crystal & case & functional & remark & result \\
\hline
monoclinic β-Ga$_{2}$O$_{3}$ (C2/m) with 4.17% of the Ga atoms replaced by Pb (1.6×10²¹ cm⁻³) & periodic array of neutral dopants, site beside 6 O, at the undoped r2SCAN lattice, site symmetry m, no spin-orbit coupling & LAK on r²SCAN geometries & not checked against measurements; another form is close in energy, and other methods may prefer it & valence-band shift ΔE$_{v}$ relative to the undoped crystal, aligned at the host cores -0.012 eV; VBM spectral weight 91 %; lead character of the valence band edge 0.4 %; spin splitting at the top of the valence band (E$_{minority}$ − E$_{majority}$) 0.037 eV \\
MoS$_{2}$ (2H polytype, P63/mmc) containing 5.8×10²⁰ P atoms per cm³ on 1.56% of its S lattice sites & bulk layered crystal, periodic array of neutral dopants, at the undoped r2SCAN+rVV10 lattice, no spin-orbit coupling & LAK on r²SCAN+rVV10 geometries & not checked against measurements & valence-band shift ΔE$_{v}$ relative to the undoped crystal, aligned at the host cores 0.073 eV; VBM spectral weight 96 %; phosphorus character of the valence band edge 2.4 %; ΔE$_{CBM}$ (doped minus undoped, host cores aligned) 0.020 eV; CBM spectral weight 98 %; projection of the CBM state onto P 0.2 % \\